DFT results

Q: What does PBE0-D3(BJ)/SMD//B3LYP-D4 with 12 explicit outer waters give for the complexation of aqueous TaO(OH)₃(H₂O)₂ by C₄H₄O₄ to form Ta(C₄H₂O₄)(OH)₃(H₂O) plus 2 H₂O (ligand, in any protonation state: maleate) (remark: not checked against measurements, and ωB97M-V/SMD's mean absolute error on binding constants is 1.8 log units)?
A: The log_10 K (25 °C) is 4.6.